Calculated properties

Calculations on Al substituting for Mg in SrMg2Rh2 (I4/mmm) (1 in 10) with HSE06 yield a density of states within about 0.4 eV of the Fermi level of 0.285 states/eV per atom.
With MN15-L, we obtain for an In-for-Pd substitution (next to 10 Pd and 4 Te) in cubic Pd13Te3 (Fd-3m) (1 in 26) a density of states within about 0.4 eV of the Fermi level of 0.518 states/eV per atom.
With evGW0@r2SCAN, we obtain for a sheet of TeO3 (C2/m) (1 layer) a calculated smallest direct gap of 7.291 eV.
With r²SCAN, we obtain for Na2Li2IrO4 (C2/m) a volume of 11.1 Å³/atom.
With r²SCAN, we obtain for the (10-10) facet of hexagonal La3ZnAl3Si2 (P-62m) (18.7 Å film) a density of states within about 0.2 eV of the Fermi level of 0.344 states/eV per atom.
Calculations on monoclinic Mn4BeSn7 (Cm) (close pair) with HSE03 (remark: doubtful: it includes the strain energy of another functional's geometry) yield an interaction energy of the pair (negative for attraction) of -0.182 eV.
Calculations on an In-for-Sn substitution in monoclinic SnGe5 (Cm) (1 in 6) with PBEsol (remark: doubtful) yield a substitution energy of 0.32 eV.
With v2-sregTM, we obtain for a Ga-for-B substitution in tetragonal W2B (I4/mcm) (1 in 8) a density of states within about 0.4 eV of the Fermi level of 0.544 states/eV per atom.
With DD-r2SCANH, we obtain for monoclinic K2RbAg3O6 (P2/m) (remark: doubtful: the step to a band edge, which was taken from another method's bands, may not hold here) a calculated band gap of 2.74 eV.
Calculations on a neutral Au interstitial in Ti3AuC (Pm-3m) (40-atom cell, from the pure elements) with OFR2 (remark: doubtful: it includes the strain energy of another functional's geometry) yield a formation energy of 2.84 eV.
Calculations on the (10-10) facet of rhombohedral Y4Zn3Sn (R-3m) (4.4 Å film) with HSE06 yield a density of states within about 0.2 eV of the Fermi level of 0.668 states/eV per atom.
With PBEsol, we obtain for the (110) facet of cubic ThSb (Pm-3m) (13.5 Å film) a calculated band gap of 0.00 eV.
Calculations on a Zr-for-Pt substitution in α-Pt2Si (1 in 16) with r²SCAN yield a lattice constant a of 4.063 Å, a lattice constant c of 5.747 Å, a mean distance from the doped site to its 10 nearest neighbours of 2.778 Å and a change in volume per atom of 2.351 %.
With PBEsol, we obtain for tetragonal Sc4RuAg3 (P4/mmm) a bulk modulus of 103 GPa.
With BEEF-vdW, we obtain for Sc19NbGe12 (P312) (remark: doubtful: the average over energy may be far from the value at the Fermi level itself, and can even change the other way) a density of states within about 0.4 eV of the Fermi level of 0.719 states/eV per atom.
Calculations on trigonal KMgSbCl6 (P312) with SCAN+rVV10 yield an electron effective mass of 1.40 m_e.